Computed values

ScV2O6 (P21/c), temperature: 300, grain: 50
functional: HSE06
remark: without scattering by spins
lattice thermal conductivity in its best direction at 300 K by the Boltzmann equation in HSE06: 5.10 W/(m K)
mean lattice thermal conductivity with one isotope of each element at 300 K by the Boltzmann equation in HSE06: 4.15 W/(m K)
lattice thermal conductivity along a at 300 K by the Boltzmann equation in HSE06: 5.09 W/(m K)
lattice thermal conductivity along b at 300 K by the Boltzmann equation in HSE06: 3.92 W/(m K)
lattice thermal conductivity along c at 300 K by the Boltzmann equation in HSE06: 4.20 W/(m K)

Al1 Cu1 Hg2 Te4 (Pmn2_1)
functional: HSE06
lattice thermal conductivity in its best direction at 300 K by the Boltzmann equation in HSE06: 1.68 W/(m K)

Al1 N2 Y1 (Pmc2_1)
functional: HSE06
lattice thermal conductivity in its best direction at 300 K by the Boltzmann equation in HSE06: 30.91 W/(m K)
rise in the lattice thermal conductivity in HSE06 at 300 K with one isotope of each element: 0.05 %

Ba8 In8 O19 (Cm), temperature: 300
functional: HSE06
lattice thermal conductivity in its best direction at 300 K by the Boltzmann equation in HSE06: 1.88 W/(m K)
mean lattice thermal conductivity with one isotope of each element at 300 K by the Boltzmann equation in HSE06: 1.70 W/(m K)
share of the heat-carrying phonons' scattering that is by four-phonon collisions at 300 K by the Boltzmann equation in HSE06: 11.9 %
free path beyond which half of the heat is carried at 300 K by the Boltzmann equation in HSE06: 33.4 nm
lattice thermal conductivity along a at 300 K by the Boltzmann equation in HSE06: 1.79 W/(m K)
lattice thermal conductivity along b at 300 K by the Boltzmann equation in HSE06: 1.52 W/(m K)

Al2 Ga1 N3 (Cm)
functional: HSE06
lattice thermal conductivity in its best direction at 300 K by the Boltzmann equation in HSE06: 155.13 W/(m K)

Mg2InPN4 (Pmn21), temperature: 300
functional: HSE06
lattice thermal conductivity in its best direction at 300 K by the Boltzmann equation in HSE06: 34.54 W/(m K)
mean lattice thermal conductivity with one isotope of each element at 300 K by the Boltzmann equation in HSE06: 31.63 W/(m K)
share of the heat-carrying phonons' scattering that is by four-phonon collisions at 300 K by the Boltzmann equation in HSE06: 2.2 %
free path beyond which half of the heat is carried at 300 K by the Boltzmann equation in HSE06: 348.7 nm
lattice thermal conductivity along a at 300 K by the Boltzmann equation in HSE06: 34.54 W/(m K)
lattice thermal conductivity along b at 300 K by the Boltzmann equation in HSE06: 25.86 W/(m K)

Cu3 Ga1 In2 Se6 (C2)
functional: HSE06
lattice thermal conductivity in its best direction at 300 K by the Boltzmann equation in HSE06: 5.37 W/(m K)

BaCdAsF (P4/nmm)
functional: HSE06
lattice thermal conductivity in its best direction at 300 K by the Boltzmann equation in HSE06: 3.25 W/(m K)

ThOS (P4/nmm)
functional: HSE06
lattice thermal conductivity in its best direction at 300 K by the Boltzmann equation in HSE06: 12.67 W/(m K)

MgCN2 (magnesium carbodiimide) (R-3m), temperature: 300
functional: HSE06
lattice thermal conductivity in its best direction at 300 K by the Boltzmann equation in HSE06: 26.03 W/(m K)
mean lattice thermal conductivity with one isotope of each element at 300 K by the Boltzmann equation in HSE06: 22.29 W/(m K)
share of the heat-carrying phonons' scattering that is by four-phonon collisions at 300 K by the Boltzmann equation in HSE06: 27.7 %
free path beyond which half of the heat is carried at 300 K by the Boltzmann equation in HSE06: 19.7 nm
lattice thermal conductivity along a at 300 K by the Boltzmann equation in HSE06: 19.36 W/(m K)
lattice thermal conductivity along b at 300 K by the Boltzmann equation in HSE06: 19.36 W/(m K)

B6P (boron subphosphide) (R-3m), temperature: 300
functional: HSE06
lattice thermal conductivity in its best direction at 300 K by the Boltzmann equation in HSE06: 228.94 W/(m K)
mean lattice thermal conductivity with one isotope of each element at 300 K by the Boltzmann equation in HSE06: 251.07 W/(m K)
share of the heat-carrying phonons' scattering that is by four-phonon collisions at 300 K by the Boltzmann equation in HSE06: 1.0 %
free path beyond which half of the heat is carried at 300 K by the Boltzmann equation in HSE06: 599.5 nm
lattice thermal conductivity along a at 300 K by the Boltzmann equation in HSE06: 228.94 W/(m K)
lattice thermal conductivity along b at 300 K by the Boltzmann equation in HSE06: 228.94 W/(m K)
experiment: thermal conductivity = 0.38 W/(cm K) (polycrystal, 298 K, impure oligocrystalline sample)

Ge1 Mo1 O4 (Cmmm), temperature: 300
functional: HSE06
remark: without scattering by spins
lattice thermal conductivity in its best direction at 300 K by the Boltzmann equation in HSE06: 23.79 W/(m K)
mean lattice thermal conductivity with one isotope of each element at 300 K by the Boltzmann equation in HSE06: 20.01 W/(m K)
lattice thermal conductivity along a at 300 K by the Boltzmann equation in HSE06: 23.79 W/(m K)
lattice thermal conductivity along b at 300 K by the Boltzmann equation in HSE06: 15.59 W/(m K)
lattice thermal conductivity along c at 300 K by the Boltzmann equation in HSE06: 18.77 W/(m K)